## NbAl3 (space group I4/mmm), D022 structure, in biaxial tension in (001), equal strains in the plane, free along its normal
RPBE results
remark: not checked against measurements
ideal biaxial strength (first peak of the true stress): 20.6 GPa
engineering biaxial strain at the peak stress: 14 %

## clean Si(001)-2x1, reaction GeH3CH3(g) → GeH2CH3* + H* (dissociative adsorption) at facing atoms of two dimer rows (bare Si and bare Si), 2.36 nm² cell
transition-state theory on rev-vdW-DF2//r2SCAN+rVV10 results
remark: r2SCAN+rVV10 missed its lab check on barriers; a state with two lone dangling bonds may have a lower, spin-polarized form; the saddle may be that of another motion
log10 of the rate constant of crossing the barrier in s⁻¹ (from the adsorbed state, 1000 °C): 11.7

## decomposition of SiH3N(CH3)2* to N(CH3)2* + SiH3* on PF3-covered Co/Si-terminated CoSi(100) at 4.3 PF3/nm², 1.17 nm² cell
harmonic transition-state theory on optB88-vdW//rev-vdW-DF2 results
remark: the same calculation in rev-vdW-DF2 missed its lab check on clean surfaces' barriers; only an estimate, as no saddle converged; may be too fast, as any rise to the separated fragments isn't counted
log10 of the reaction probability per collision from the gas (300 °C, if the layer doesn't block it): -15.4

## sapphire (aluminium oxide), Al_i center, net spin 0 μB at charge +1 and 1 μB at charge 0, in a metastable form at charge +1
DD-r2SCAN results
remark: a lower electronic state was found; from an extrapolated curve; such values missed their lab check
relaxation energy (charge 0, from the geometry of charge +1): 2.62 eV
Huang Rhys factor (charge 0, from the geometry of charge +1): 45

## titanium mononitride (space group Fm-3m), cadmium diffusing interstitially
PBEsol on r2SCAN geometries results
remark: not checked against measurements
migration barrier (in all three dimensions): 0.55 eV
solution energy at the highest saddle (against bulk Cd): 14.79 eV

## clean Ti(0001) single-crystal surface, ordered monolayer of the carboxylic acid C13H26O2 (R-COOH → RCOO* + ½ H2, R = dodecyl), 5.39 molecules per nm², 2 per cell
rev-vdW-DF2 results
remark: not checked against measurements; r2SCAN+rVV10's magnetism here may be an artefact; a carboxylate has bent over, and binds through its carbon too; without spin, though the layer may be magnetic
reaction energy per molecule (from the uncoated surface and the gas, negative if favourable): -5.46 eV
reaction energy per area (from the uncoated surface and the gas, negative if favourable): -29.4 eV/nm²

## gaseous ScEt3, name: triethylscandium
CCSD(T)//ωB97X-D3(BJ) results
remark: not checked against measurements
vertical ionization energy: 7.95 eV
adiabatic ionization energy: 7.23 eV
adiabatic electron affinity (the anion is rearranged): 0.44 eV
anion vertical detachment energy (the anion is rearranged): 0.86 eV

## wurtzite aluminium nitride, Zn_Al–Ti_Al pair, charge -1, spin 1/2, about Cs symmetry, nucleus: Ti with 4 N at 1.90 to 2.10 Å, part of the defect and with the most spin
HSE06 results
remark: transition-metal guests' couplings missed their lab check; the orbital term is left out, and may be large
axial ⁴⁷Ti hyperfine coupling b (A∥ = a + 2b): 16.0 MHz

## the reaction Ti(CH3)2Cp2* → Ti(CH3)2(Cp)* + (Cp)* on Si-terminated C49-TiSi2(021) (axes a < c < b)
optB88-vdW//rev-vdW-DF2 results
remark: this method puts whole depositions too far uphill
reaction energy (each species adsorbed separately): 0.08 eV

## pristine GaAs(110), etch step NF3(g) → F (on 1 Ga) + NF2 (on 1 As) (NF3 breaking its N-F bond), 1.35 nm² cell
r2SCAN+rVV10 results
change in the cell's outward dipole (at the transition state, from the surface before the step): 0.12 e Å
change in the cell's outward dipole (with the products adsorbed, from the surface before the step): -0.36 e Å

## first transition state in the aqueous cleavage of the Si-C bond of SiF3-CH2NH2 (a cluster model of a low-k film, as made or after a plasma) by HF, 3 further explicit waters, etchant at 1 mol/L, associative path; at this point: Si-O forms and H transfer
B3LYP-D4/C-PCM results
Si-C distance (bond to the leaving group): 1.851 Å
magnitude of the imaginary frequency: 59 cm-1
Si-O distance (forming bond): 3.314 Å
angle between the forming bond and the bond to the leaving group: 93 degrees

## uncovered (111) face of gold, surface Au atom (bonded to 9 Au, and to Mo of the adsorbate; level with the adsorbate-free surface's top heavy atom; Au-Au 2.82 to 2.97 Å, Au-adsorbate Mo 3.12 Å) beside the adsorbed product of the step MoCl5 → MoCl4* + Cl*, coverage 0.86 per nm²
RPBE ΔSCF on r2SCAN+rVV10 geometries results
remark: its lab check passed, but had no case like this; the real surface's full reconstruction is left out; the product may have lower forms
core-level Au 4f7/2 binding energy (from the Fermi level, calibrated to one measured line): 83.71 eV
core-level Au 4f7/2 binding-energy shift (relative to the substrate's own line): -0.24 eV

## F out-diffusion at the Ru/Si-terminated CsCl-type RuSi(110) surface, 1.4 F atoms/nm², from its most stable site 2.15 to 4.3 Å deep to that up to 2.15 Å deep
rev-vdW-DF2 results
remark: not checked against measurements; the shallow and deep sites lie at nearly one depth
overall barrier (without zero-point energy): 0.16 eV

## oxygen monovacancy in the near-interface region of nitrogen-incorporated SiO2 on the 4H-SiC polar faces, 5.4 Å into the amorphous SiO2 from interface 2, the C face, (000-1), of 4H-SiC against nitrided SiO2, at a site bonded to 2 Si
TASK results
remark: one site in one model; shallow levels aren't counted; the carrier is trapped on other atoms nearby; its rebonding leaves an atom further out short of a bond
stable charge with the Fermi level at the VBM of 4H-SiC: 1 e

## Si-N bond breaking in silicon oxynitride (modeled by the cluster Si(OSiH3)3-NHSiH3) by H2O with assistance from NH3 in aqueous solution, 3 further explicit waters, etchant at 1 mol/L, associative path
r2SCAN-D4/SMD//B3LYP-D4 results
remark: this method missed its lab check
Gibbs energy of the reactant complex relative to the separated reactants (25 °C): 30.0 kJ/mol
Gibbs energy of the first transition state relative to the separated reactants (Si-O forms, 25 °C): 49.9 kJ/mol
Gibbs energy of the first intermediate relative to the separated reactants (adduct, 25 °C): 45.3 kJ/mol
Gibbs energy of the second intermediate relative to the separated reactants (adduct, 25 °C): 24.9 kJ/mol
Gibbs energy of the third transition state relative to the separated reactants (H transfer, 25 °C): 49.2 kJ/mol
Gibbs energy of the third intermediate relative to the separated reactants (adduct, 25 °C): 23.0 kJ/mol

## AlH(CH3) adsorbed on Al-terminated θ-CuAl2(001) precovered with 6.8 I per nm², 1.46 nm² cell
rev-vdW-DF2 results
remark: the surface itself rearranges
net Bader charge on the adsorbate: 0.62 e
work function change on adsorption: -0.22 eV
highest harmonic wavenumber of the adsorbate: 3027 cm-1

## perovskite cell of 8 BaTiO3 units with co-substitution of 6 Ba by Ca and 6 Ti by Zr, one quasi-random cell, stress-free, space group Cc
GGA-PBEsol results
remark: not checked against measurements
highest zone-center optical phonon (40-atom cell, no LO-TO splitting): 782 cm-1

## amorphous oxide with a metal composition of In:Ga:Zn = 2:1:3, O atom (bonded to 2 In, 1 Ga and 1 Zn at 1.84 to 2.30 Å), defect-free, quenched sample 7
LAK on r2SCAN geometries results
remark: such values missed their lab check; a learned potential made the glass
quadrupole coupling C_Q of ¹⁷O: 1.92 MHz

## dissociation of adsorbed CCHCHCHC to adsorbed CHCHCHC and C on the Ir(111) surface with atomic nitrogen preadsorbed at a coverage of 3.9 nm⁻², 1.03 nm² cell
r2SCAN+rVV10//rev-vdW-DF2 results
remark: not checked against measurements
reaction energy (each species adsorbed separately): 1.08 eV

## NH2/OH/NH-terminated a-Si2N2O (1.7, 3.4 and 3.4 groups/nm², respectively), etch step (*N)(*O)2SiF + HF(g) → (*N)(*O)SiF2 + *OH (HF breaking the Si-O back bond), at the Si that starts bonded to F at 1.59, O at 1.62, O at 1.62 and N at 1.70 Å, whose 1.62 Å bond breaks, 1.18 nm² cell
r2SCAN+rVV10 results
remark: one patch of a glass that a learned potential made; one site of one small amorphous model; the surface is metastable, as it has a lower form
Hirshfeld charge of the reacting Si atom (at the transition state): 0.56 e
Hirshfeld charge of the reacting F atom (at the transition state): -0.24 e
Hirshfeld charge of the reacting H atom (at the transition state): 0.14 e

## diffusion of the pair of substitutional Mo and a vacancy on Ni sites along the Σ5 (310)[001] symmetric tilt grain boundary in CsCl-type NiAl
r²SCAN results
remark: not checked against measurements
segregation energy from the same defect in bulk NiAl (negative if bound): -1.14 eV

## amorphous In-Ga-Zn oxide (In:Ga:Zn = 4:1:1), O atom (of those within 4 Å) whose 1s level changes most at an O vacancy (charge +2)
r2SCAN with a full core hole results
remark: such values missed their lab check; a learned potential made the glass; some sites include a lasting rearrangement of the glass
scatter (1σ) of the shift of the centroid of the O K-edge absorption (over 31 sites): 0.27 eV
shift of the centroid of the O K-edge absorption (relative to the same atom without the defect, mean over the 5 sites where it's bonded to 2 In and 1 Ga): -0.13 eV
shift of the centroid of the O K-edge absorption (relative to the same atom without the defect, mean over the 4 sites where it's bonded to 2 In, 1 Ga and 1 Zn): -0.21 eV
shift of the centroid of the O K-edge absorption (relative to the same atom without the defect, mean over the 5 sites where it's bonded to 3 In): -0.14 eV
shift of the centroid of the O K-edge absorption (relative to the same atom without the defect, mean over the 6 sites where it's bonded to 4 In): -0.19 eV
shift of the centroid of the O K-edge absorption (relative to the same atom without the defect, mean over the 4 sites where it's bonded to 1 In, 1 Ga and 1 Zn): 0.18 eV

## underdense amorphous InGaZnO4 of density 5.53 g/cm³, In atom (bonded to 5 O and 1 H; to 6 O without the defect; 2.10 Å from the defect) at an O vacancy with one H 2.6 Å away (charge -1; as H on metal; the missing O was bonded to 2 In and 1 Zn; the metals nearest to the vacant site are In at 1.5 Å, In at 1.9 Å, Zn at 3.3 Å, Zn at 3.4 Å and Zn at 3.5 Å)
HSE06 on r2SCAN geometries results
remark: such values missed their lab check, which had only other elements; a learned potential made the glass; the structure isn't a minimum in HSE06; metals trap two of the electrons, and in HSE06 such forms are almost never as stable as charge +1
quadrupole coupling C_Q of ¹¹⁵In: 157 MHz

## Si dangling bond with three N back-bonds plus an added F atom near the interface between Si3N4 and GaN(1-100), 4.5 Å into the amorphous Si3N4 from interface 1
r²SCAN results
remark: one site in one model; the site was built around H, so may be tight; a lower structure may be missing; not checked against measurements
binding energy (positive if bound) relative to a free F atom (charge 0 before and after): 6.27 eV
binding energy (positive if bound) relative to a free F atom (Fermi level at the VBM of GaN): 3.80 eV
binding energy (positive if bound) relative to a free F atom (Fermi level at mid-gap of GaN): 4.98 eV
binding energy (positive if bound) relative to a free F atom (Fermi level at the CBM of GaN): 6.16 eV